Computed values

Q: What does GGA-PBEsol give for NbWTi2C4 [C2/m]?
A: The N(E) within ~0.4 eV of EF is 0.342 states/eV per atom.

Q: What does GGA-PBEsol give for CaCdPH [#186]?
A: The computed widest band gap in the vicinity of the Fermi level is 1.010 eV and the computed HOMO-LUMO energy gap ΔEHL is 1.010 eV.

Task: estimate the r2SCAN+SOC result for the (010) surface of Ca3Pd2Au [#65] (22.2 Å film).
Answer: workfunction 2.8 eV

Q: What does r2SCAN+SOC give for a neutral missing sulfur atom (next to 2 Mo and 1 W) in a sheet of ZrWMoS6 (27-atom cell, from the pure elements)?
A: The defect formation energy is 3.1 eV.

Task: estimate the r2SCAN meta-GGA result for copper-site iridium in roquesite (CuInS2) (1 in 8).
Answer: substitutional energy 2.9 eV

Q: What does r2SCAN meta-GGA give for a neutral N vacancy in K4RuN6O12 [R-3] (46-atom cell)?
A: The cell spin magnetic moment is 1 μB and the largest atomic spin magnetic moment is 0.335 μB.

Task: estimate the r2SCAN+rVV10 result for HfZrIr2Ni2 [Pm].
Answer: computed Eg 0.0 eV

Q: What does GGA-PBEsol give for titanium-site niobium in Cr2TiTa2C5 [#160] (1 in 4) (remark: not the ground state; doubtful: two programs disagree under PBEsol)?
A: The cell spin magnetic moment is 7.795 μB.